{"formula": "LuZr2NbO8", "sg": "I-4", "xc": "DFT (PBEsol)", "static dielectric constant": 35.6}
{"formula": "CsRbK₂ZnP₂", "sg": "R3m", "xc": "DFT (PBEsol)", "remark": "doubtful", "static dielectric constant": 8.8}
{"formula": "Rb2Li2CaZnSe4", "sg": "C222", "xc": "r2SCAN+D3(BJ)-ATM", "static dielectric constant": 9.3}
{"formula": "InGaAlSb₃", "sg": "Cc", "xc": "r2SCAN meta-GGA", "remark": "doubtful", "static dielectric constant": 14.9}
{"formula": "antifluorite Li2Te", "sg": "Fm-3m", "case": "-1% biaxial strain in the (001) plane", "xc": "DFT (PBEsol)", "static dielectric constant": 8.2}
{"formula": "Rb₄Pd₂Se₃S", "sg": "Cm", "xc": "DFT (PBEsol)", "remark": "doubtful", "static dielectric constant": 9.9}
{"formula": "FrNaTe", "sg": "P4/nmm", "xc": "r2SCAN meta-GGA", "static dielectric constant": 8.3}
{"formula": "RbMgAgTe₂", "sg": "I4̄m2", "xc": "r2SCAN meta-GGA", "static dielectric constant": 10.3}
{"formula": "Li₂MgGeSe₃S", "sg": "P1", "xc": "r2SCAN meta-GGA", "static dielectric constant": 7.2}
{"formula": "KCuCl₂", "sg": "R3̄m", "case": "+1% biaxial strain parallel to (0001)", "xc": "DFT (PBEsol)", "static dielectric constant": 3.5}
{"formula": "cubic perovskite MgTlF₃", "xc": "DFT (PBEsol)", "static dielectric constant": 16.1}
{"formula": "SrGaH5", "sg": "P21", "case": "on the lattice of BaGaH5", "xc": "DFT (PBEsol)", "static dielectric constant": 16.0}
{"formula": "BaSrCu₂S₂F₂", "sg": "P4mm", "xc": "DFT (PBEsol)", "static dielectric constant": 13.5}
{"formula": "Ba₂SrAs₂", "sg": "P3̄m1", "xc": "DFT (PBEsol)", "remark": "doubtful", "static dielectric constant": 21.0}
{"formula": "MgCdSnSeS₂", "sg": "Cm", "xc": "DFT (PBEsol)", "remark": "doubtful", "static dielectric constant": 50.6}
{"formula": "In2AlGa2P4As", "sg": "Cm", "xc": "DFT (PBEsol)", "remark": "doubtful", "static dielectric constant": 13.5}